formula  space group  system  theory  result
Hf2S  P63/mmc  Pd substituting for Hf, 3.57% Pd  r²SCAN  D(E) averaged from about 0.4 eV below to about 0.4 eV above E_F 0.381 states/eV per atom
Hf4CrN5  R-3m, No. 166  -  r²SCAN  D(E) averaged from about 0.4 eV below to about 0.4 eV above E_F 0.279 states/eV per atom; spin polarization near the Fermi level -9.56 %; largest atomic spin magnetic moment 2.265 Bohr magnetons
SrAuP  I41md, No. 109  -  rev-vdW-DF2  D(E) averaged from about 0.2 eV below to about 0.2 eV above E_F 0.265 states/eV per atom
Pd2SnSe3(0001) surface  P-3m1, No. 164  film thickness 5.0 Å  PET-OMat-S (machine-learned potential)  γ_surf 0.26 J/m2